Computed values

We ran DFT-r2SCAN on PrNi2Sb2 (space group I4/mmm) and found that its Pr 5d projected DOS at the Fermi level (states/eV per Pr atom) is 0.46, its Ni 3d projected DOS at the Fermi level (states/eV per Ni atom) is 0.38, its Sb 5s projected DOS at the Fermi level (states/eV per Sb atom) is 0.020 and its Sb 5p projected DOS at the Fermi level (states/eV per Sb atom) is 0.20.
We ran DFT-r2SCAN on Ba6AuIn2N (space group P21/c) and found that its Ba 5d projected DOS at the Fermi level (states/eV per Ba atom) is 0.34, its Au 5d projected DOS at the Fermi level (states/eV per Au atom) is 0.015, its In 5s projected DOS at the Fermi level (states/eV per In atom) is 0.015, its In 5p projected DOS at the Fermi level (states/eV per In atom) is 0.85 and its N 2p projected DOS at the Fermi level (states/eV per N atom) is 0.058.
When Nb2MoSe4S2 (space group R3m) is calculated with r2SCAN+rVV10, the Nb 4d projected DOS at the Fermi level (states/eV per Nb atom) is 0.18, the Mo 4d projected DOS at the Fermi level (states/eV per Mo atom) is 0.018, the Se 4p projected DOS at the Fermi level (states/eV per Se atom) is 0.024 and the S 3p projected DOS at the Fermi level (states/eV per S atom) is 0.005.
We ran DFT-r2SCAN on La6Ni2Pd (space group Immm) and found that its La 5d projected DOS at the Fermi level (states/eV per La atom) is 0.76, its La 4f projected DOS at the Fermi level (states/eV per La atom) is 0.076, its Ni 3d projected DOS at the Fermi level (states/eV per Ni atom) is 0.19 and its Pd 4d projected DOS at the Fermi level (states/eV per Pd atom) is 0.12.
When La6GaGe2 (space group Immm) is calculated with DFT-r2SCAN, the La 5d projected DOS at the Fermi level (states/eV per La atom) is 0.74, the La 4f projected DOS at the Fermi level (states/eV per La atom) is 0.068, the Ga 4s projected DOS at the Fermi level (states/eV per Ga atom) is 0.022, the Ga 4p projected DOS at the Fermi level (states/eV per Ga atom) is 0.22, the Ge 4s projected DOS at the Fermi level (states/eV per Ge atom) is 0.006 and the Ge 4p projected DOS at the Fermi level (states/eV per Ge atom) is 0.12.
When Zr2Ni9Al (space group P4/mmm) is calculated with DFT-r2SCAN, the Zr 4d projected DOS at the Fermi level (states/eV per Zr atom) is 0.10, the Ni 3d projected DOS at the Fermi level (states/eV per Ni atom) is 0.43 and the Al 3p projected DOS at the Fermi level (states/eV per Al atom) is 0.063.
We ran DFT-r2SCAN on Mg2Ir2Sn (space group Immm) and found that its Ir 5d projected DOS at the Fermi level (states/eV per Ir atom) is 0.59, its Sn 5s projected DOS at the Fermi level (states/eV per Sn atom) is 0.074 and its Sn 5p projected DOS at the Fermi level (states/eV per Sn atom) is 0.35.
We ran DFT-r2SCAN on V6AlAs (space group Pm-3) and found that its V 3d projected DOS at the Fermi level (states/eV per V atom) is 1.44, its Al 3p projected DOS at the Fermi level (states/eV per Al atom) is 0.37, its As 4s projected DOS at the Fermi level (states/eV per As atom) is 0.014 and its As 4p projected DOS at the Fermi level (states/eV per As atom) is 0.085.
We ran DFT-r2SCAN on Sr2InGa2 (space group P4/mbm) and found that its Sr 4d projected DOS at the Fermi level (states/eV per Sr atom) is 0.72, its In 5s projected DOS at the Fermi level (states/eV per In atom) is 0.034, its In 5p projected DOS at the Fermi level (states/eV per In atom) is 0.54, its Ga 4s projected DOS at the Fermi level (states/eV per Ga atom) is 0.051 and its Ga 4p projected DOS at the Fermi level (states/eV per Ga atom) is 0.75.
We ran DFT-r2SCAN on BaCoSn3 (space group I4mm) and found that its Ba 5d projected DOS at the Fermi level (states/eV per Ba atom) is 0.21, its Co 3d projected DOS at the Fermi level (states/eV per Co atom) is 0.96, its Sn 5s projected DOS at the Fermi level (states/eV per Sn atom) is 0.050 and its Sn 5p projected DOS at the Fermi level (states/eV per Sn atom) is 0.23.
We ran DFT-r2SCAN on Sr2WN3 (space group C2/c) and found that its Sr 4d projected DOS at the Fermi level (states/eV per Sr atom) is 0.16, its W 5d projected DOS at the Fermi level (states/eV per W atom) is 0.53 and its N 2p projected DOS at the Fermi level (states/eV per N atom) is 0.15.
When MnNb4C2S4 (space group P2/m) is calculated with DFT-r2SCAN, the Mn 3d projected DOS at the Fermi level (states/eV per Mn atom) is 0.17, the Nb 4d projected DOS at the Fermi level (states/eV per Nb atom) is 0.55, the C 2p projected DOS at the Fermi level (states/eV per C atom) is 0.068 and the S 3p projected DOS at the Fermi level (states/eV per S atom) is 0.14.
We ran DFT-r2SCAN on BaSr4Nb5O15 (space group P4/mmm) and found that its Ba 5d projected DOS at the Fermi level (states/eV per Ba atom) is 0.054, its Sr 4d projected DOS at the Fermi level (states/eV per Sr atom) is 0.044, its Nb 4d projected DOS at the Fermi level (states/eV per Nb atom) is 0.96 and its O 2p projected DOS at the Fermi level (states/eV per O atom) is 0.053.
When SrIrPdGaSn (space group P4/nmm) is calculated with DFT-r2SCAN, the Sn 5p projected DOS at the Fermi level (states/eV per Sn atom) is 0.61.
We ran r2SCAN+rVV10 on Gd6FeBi2 (space group P-62m) and found that its Gd 5d projected DOS at the Fermi level (states/eV per Gd atom) is 0.59, its Gd 4f projected DOS at the Fermi level (states/eV per Gd atom) is 0.014, its Fe 3d projected DOS at the Fermi level (states/eV per Fe atom) is 1.16, its Bi 6s projected DOS at the Fermi level (states/eV per Bi atom) is 0.007 and its Bi 6p projected DOS at the Fermi level (states/eV per Bi atom) is 0.12.
When BaRh2Sb2 (space group P4/nmm) is calculated with DFT-r2SCAN, the Ba 5d projected DOS at the Fermi level (states/eV per Ba atom) is 0.46, the Rh 4d projected DOS at the Fermi level (states/eV per Rh atom) is 0.85, the Sb 5s projected DOS at the Fermi level (states/eV per Sb atom) is 0.039 and the Sb 5p projected DOS at the Fermi level (states/eV per Sb atom) is 0.44.
We ran DFT-r2SCAN on Ba2Pd3AgIn4 (space group P-4m2) and found that its Ba 5d projected DOS at the Fermi level (states/eV per Ba atom) is 0.60, its Pd 4d projected DOS at the Fermi level (states/eV per Pd atom) is 0.18, its Ag 4d projected DOS at the Fermi level (states/eV per Ag atom) is 0.053, its In 5s projected DOS at the Fermi level (states/eV per In atom) is 0.065 and its In 5p projected DOS at the Fermi level (states/eV per In atom) is 0.73.
When Ti7Sn4 (space group R-3m) is calculated with DFT-r2SCAN, the Ti 3d projected DOS at the Fermi level (states/eV per Ti atom) is 0.72, the Sn 5s projected DOS at the Fermi level (states/eV per Sn atom) is 0.008 and the Sn 5p projected DOS at the Fermi level (states/eV per Sn atom) is 0.14.
We ran DFT-r2SCAN on Mg2TaPd9 (space group P4/mmm) and found that its Ta 5d projected DOS at the Fermi level (states/eV per Ta atom) is 0.59 and its Pd 4d projected DOS at the Fermi level (states/eV per Pd atom) is 0.60.
We ran r2SCAN+rVV10 on Na3Tl2TaSe6 (space group C2/m) and found that its Tl 6s projected DOS at the Fermi level (states/eV per Tl atom) is 0.17, its Tl 6p projected DOS at the Fermi level (states/eV per Tl atom) is 0.025, its Ta 5d projected DOS at the Fermi level (states/eV per Ta atom) is 0.35 and its Se 4p projected DOS at the Fermi level (states/eV per Se atom) is 0.12.
We ran DFT-r2SCAN on Ca3OsN3 (space group P63/m) and found that its Ca 3d projected DOS at the Fermi level (states/eV per Ca atom) is 0.20, its Os 5d projected DOS at the Fermi level (states/eV per Os atom) is 0.61 and its N 2p projected DOS at the Fermi level (states/eV per N atom) is 0.13.
We ran DFT-r2SCAN on Ti5GaAs2 (space group I4/mcm) and found that its Ti 3d projected DOS at the Fermi level (states/eV per Ti atom) is 0.75, its Ga 4s projected DOS at the Fermi level (states/eV per Ga atom) is 0.005, its Ga 4p projected DOS at the Fermi level (states/eV per Ga atom) is 0.098, its As 4s projected DOS at the Fermi level (states/eV per As atom) is 0.005 and its As 4p projected DOS at the Fermi level (states/eV per As atom) is 0.041.
We ran r2SCAN+rVV10 on ordered Sn2Se0.5S2.5 (space group C2/m) and found that its Sn 5s projected DOS at the Fermi level (states/eV per Sn atom) is 0.21, its Sn 5p projected DOS at the Fermi level (states/eV per Sn atom) is 0.087, its Se 4p projected DOS at the Fermi level (states/eV per Se atom) is 0.24 and its S 3p projected DOS at the Fermi level (states/eV per S atom) is 0.23.
When CaLa2YS4 (space group P2/m) is calculated with DFT-r2SCAN, the Ca 3d projected DOS at the Fermi level (states/eV per Ca atom) is 0.20, the La 5d projected DOS at the Fermi level (states/eV per La atom) is 0.91, the La 4f projected DOS at the Fermi level (states/eV per La atom) is 0.18, the Y 4d projected DOS at the Fermi level (states/eV per Y atom) is 0.58 and the S 3p projected DOS at the Fermi level (states/eV per S atom) is 0.065.
We ran DFT-r2SCAN on La3PdAu2Hg2In (space group Amm2) and found that its La 5d projected DOS at the Fermi level (states/eV per La atom) is 0.99, its La 4f projected DOS at the Fermi level (states/eV per La atom) is 0.13, its Pd 4d projected DOS at the Fermi level (states/eV per Pd atom) is 0.18, its Au 5d projected DOS at the Fermi level (states/eV per Au atom) is 0.052, its Hg 5d projected DOS at the Fermi level (states/eV per Hg atom) is 0.017 and its In 5s projected DOS at the Fermi level (states/eV per In atom) is 0.054.
When AgZn3 (space group Pmm2) is calculated with DFT-r2SCAN, the Ag 4d projected DOS at the Fermi level (states/eV per Ag atom) is 0.033 and the Zn 3d projected DOS at the Fermi level (states/eV per Zn atom) is 0.004.
When Ag3TeS (space group P-1) is calculated with DFT-r2SCAN, the Ag 4d projected DOS at the Fermi level (states/eV per Ag atom) is 0.088, the Te 5s projected DOS at the Fermi level (states/eV per Te atom) is 0.008, the Te 5p projected DOS at the Fermi level (states/eV per Te atom) is 0.59 and the S 3p projected DOS at the Fermi level (states/eV per S atom) is 0.31.
We ran DFT-r2SCAN on Mg4Ag3Au (space group R-3m) and found that its Ag 4d projected DOS at the Fermi level (states/eV per Ag atom) is 0.026 and its Au 5d projected DOS at the Fermi level (states/eV per Au atom) is 0.044.
We ran DFT-r2SCAN on Fe2Ni4Al27 (space group P1) and found that its Fe 3d projected DOS at the Fermi level (states/eV per Fe atom) is 0.59, its Ni 3d projected DOS at the Fermi level (states/eV per Ni atom) is 0.20 and its Al 3p projected DOS at the Fermi level (states/eV per Al atom) is 0.16.
We ran DFT-r2SCAN on YPd4Al3 (space group R-3m) and found that its Y 4d projected DOS at the Fermi level (states/eV per Y atom) is 0.66, its Pd 4d projected DOS at the Fermi level (states/eV per Pd atom) is 0.14 and its Al 3p projected DOS at the Fermi level (states/eV per Al atom) is 0.29.
We ran DFT-r2SCAN on Y2ScMgO (space group P4/mmm) and found that its Y 4d projected DOS at the Fermi level (states/eV per Y atom) is 1.07, its Sc 3d projected DOS at the Fermi level (states/eV per Sc atom) is 1.19 and its O 2p projected DOS at the Fermi level (states/eV per O atom) is 0.034.
When MnNi2 (space group Pnma) is calculated with DFT-r2SCAN, the Mn 3d projected DOS at the Fermi level (states/eV per Mn atom) is 0.27 and the Ni 3d projected DOS at the Fermi level (states/eV per Ni atom) is 0.57.